Simulation summary

With r2SCAN+D4, we obtain for Cs3Bi3SeS5 (space group Cm) (remark: doubtful: it includes the strain energy of another functional's geometry) an alloy formation enthalpy from the R3m parent compounds CsBiSe2 and CsBiS2 of 1.708 meV per atom.